Simulation summary

## K2Pb2Ti2O7 (space group P-3)
DFT (r2SCAN) results
mn* parallel to the (001) plane: 0.68 m_0
electron effective mass me* along the c direction: 0.85 m_0

## PbCl2-type YbH2
DFT (r2SCAN) results
conduction-band effective mass along b: 0.56 m_0
electron effective mass me* along the a direction: 0.77 m_0
electron effective mass me* along the c direction: 1.1 m_0

## RbNa2CuO2 (space group I4mm, tetragonal)
DFT (r2SCAN) results
mn* parallel to the (001) plane: 0.92 m_0
electron effective mass me* along the c direction: 0.43 m_0

## FrNaSO4 (space group P21/m)
DFT (r2SCAN) results
conduction-band effective mass along b: 0.44 m_0
effective mass of electrons at an angle of 24° to [101]: 0.45 m_0
conduction-band effective mass along the [10−1] axis: 0.48 m_0

## Li3DyEr2Te6 (space group C2/m, monoclinic)
r²SCAN+rVV10 results
electron effective mass me* along the a direction: 0.36 m_0
conduction-band effective mass along b: 0.36 m_0
out-of-plane (⊥ ab) electron effective mass m*: 0.49 m_0

## Rb2Pd3Se4 (space group Fmmm)
r²SCAN+rVV10 results
electron effective mass me* along the a direction: 0.51 m_0
electron effective mass me* along the c direction: 0.75 m_0
conduction-band effective mass along b: 1.6 m_0

## C8H12ClN3O (space group P-1, triclinic)
r²SCAN+rVV10 results
effective electron mass at 10° to the a direction: 3.0 m_0
effective mass of electrons at an angle of 2° to [011]: 14 m_0
effective mass of electrons at an angle of 23° to [01−1]: 17 m_0

## SrAgCuSe2 (space group C2/m, monoclinic)
DFT (r2SCAN) results
conduction-band effective mass along b: 0.13 m_0
electron effective mass in a direction tilted 3 degrees from the c axis: 0.19 m_0
effective electron mass at 3° to the a* axis: 0.26 m_0

## Sr2In3PaSe6 (space group C2/m, monoclinic)
r²SCAN+rVV10 results
conduction-band effective mass along b: 18 m_0
effective electron mass at 8° to the a direction: 25 m_0

## LaFeTeO6 (space group P-31c, trigonal)
r²SCAN+U results
mn* parallel to the (001) plane: 7.5 m_0

## K2Li2ThTe4 (space group C2/m, monoclinic)
r²SCAN+rVV10 results
conduction-band effective mass along b: 0.43 m_0
electron effective mass me* along the c direction: 0.49 m_0

## CrTiF5 (space group C2/m)
r²SCAN+U results
electron effective mass me* along the c direction: 3.6 m_0
conduction-band effective mass along b: 16 m_0

## RbSnClF2 (space group Cm, monoclinic)
r²SCAN+rVV10 results
electron effective mass me* along the c direction: 0.34 m_0
conduction-band effective mass along b: 1.7 m_0
effective electron mass along a*: 1.9 m_0

## SrMnSn (space group P4/nmm)
DFT (r2SCAN) results
mn* parallel to the (001) plane: 0.25 m_0
electron effective mass me* along the c direction: 1.6 m_0

## PbUTe2O8 (space group P21/c, monoclinic)
r²SCAN+rVV10 results
conduction-band effective mass along b: 9.0 m_0

## InAlF6 (space group P-31c)
DFT (r2SCAN) results
mn* parallel to the (001) plane: 0.63 m_0
electron effective mass me* along the c direction: 0.58 m_0

## Li2RaP2 (space group I4/mmm, tetragonal)
DFT (r2SCAN) results
mn* parallel to the (001) plane: 0.32 m_0
electron effective mass me* along the c direction: 2.9 m_0

## C27H34N6RuSi3 (space group R3, rhombohedral)
r²SCAN+rVV10 results
mn* parallel to the (001) plane: 44 m_0

## RbCdGeP2 (space group P-1)
r²SCAN+rVV10 results
effective mass of electrons at an angle of 3° to [01−1]: 0.37 m_0
effective mass of electrons at an angle of 25° to [1−1−1]: 1.0 m_0
effective mass of electrons at an angle of 6° to [111]: 1.5 m_0

## Ca4SnSe5 (space group C2/m, monoclinic)
r²SCAN+rVV10 results
conduction-band effective mass along b: 0.35 m_0
effective electron mass at 20° to the a direction: 0.44 m_0
electron mass 20° off the ab-plane normal: 0.64 m_0

## Pb4MnS5 (space group I4)
r²SCAN+rVV10 results
mn* parallel to the (001) plane: 0.32 m_0
electron effective mass me* along the c direction: 0.25 m_0

## HfMo2O8 (space group P-3m1, trigonal)
r²SCAN+rVV10 results
mn* parallel to the (001) plane: 0.74 m_0
electron effective mass me* along the c direction: 10 m_0

## BaAg2GeSe3S (space group P1)
r²SCAN+rVV10 results
effective mass of electrons at an angle of 11° to [110]: 0.39 m_0
effective mass of electrons at an angle of 12° to [101]: 0.42 m_0
effective mass of electrons at an angle of 14° to [1−1−1]: 0.51 m_0

## Cs2Bi2SnS6 (space group C2/m, monoclinic)
r²SCAN+rVV10 results
conduction-band effective mass along b: 0.59 m_0
effective electron mass at 5° to the a direction: 0.61 m_0
electron mass 5° off the ab-plane normal: 2.7 m_0

## ordered Sr0.5Ca0.5F2 (space group R-3m, rhombohedral)
DFT (r2SCAN) results
mn* parallel to the (001) plane: 0.55 m_0
electron effective mass me* along the c direction: 0.56 m_0

## C14H26N2O12Zn (space group P-1, triclinic)
r²SCAN+rVV10 results
electron effective mass me* along the a direction: 1.9 m_0
effective mass of electrons at an angle of 11° to [01−1]: 48 m_0

## ZrS2 (space group C2/m)
DFT (r2SCAN) results
conduction-band effective mass along b: 0.35 m_0
effective mass of electrons at an angle of 21° to [10−1]: 1.4 m_0
effective mass of electrons at an angle of 34° to [101]: 3.8 m_0

## Li2Co3O6 (space group Cc, monoclinic)
r²SCAN+U results
effective mass of electrons at an angle of 6° to [101]: 32 m_0
conduction-band effective mass along b: 40 m_0

## AgBi(CO3)2 (space group C2/c, monoclinic)
DFT (r2SCAN) results
effective electron mass at 9° to the a* axis: 0.59 m_0
electron effective mass in a direction tilted 9 degrees from the c axis: 1.1 m_0
conduction-band effective mass along b: 13 m_0

## Ge2P2Se6 (space group Pc, monoclinic)
r²SCAN+rVV10 results
effective electron mass at 15° to the a* axis: 0.44 m_0
conduction-band effective mass along b: 0.57 m_0
electron effective mass in a direction tilted 15 degrees from the c axis: 1.7 m_0

## C4H14Ga2N2Se5 (space group C2/c)
r²SCAN+rVV10 results
electron effective mass me* along the c direction: 0.23 m_0
effective electron mass along a*: 38 m_0

## LiCd4Ge5O14(OH) (space group P-1, triclinic)
DFT (r2SCAN) results
electron effective mass m* along a direction tilted 17° from the reciprocal axis b*: 0.31 m_0
effective electron mass at 13° to the a direction: 0.33 m_0
electron effective mass in a direction tilted 11 degrees from the c axis: 0.34 m_0